Computed values

Q: What does r2SCAN give for NaCu4O5 (P-1, No. 2)?
A: The formation energy is -0.88 eV/atom.

Q: What does r2SCAN give for Hf2SnN4 (Imma, No. 74)?
A: The net magnetic moment is 0.00 μB/atom.

Q: What does HSE06 give for Cd2Zn2PSeSBr (Pc, No. 7)?
A: The calculated band gap is 2.14 eV.

Q: What does r2SCAN give for Ni5Pt3O12 (R3c) (remark: the magnetic order is undecided)?
A: The net magnetic moment is 0.40 μB/atom.

Task: estimate the r2SCAN+D4 result for CuScHfGe2Se6 (Pmn21).
Answer: volume 24.3 Å³/atom

Q: What does r2SCAN give for Zn2AlSiPSe4 (I-4)?
A: The shear modulus is 32 GPa and the Young's modulus is 81 GPa.

Q: What does r2SCAN+rVV10 give for CsMgScSe2S (Cmc21, No. 36)?
A: The net magnetic moment is 0.00 μB/atom.

Q: What does HSE06 give for NaPr9Si6O24S2 (P3, No. 143) (remark: 4f levels left out)?
A: The calculated least direct gap is 4.27 eV.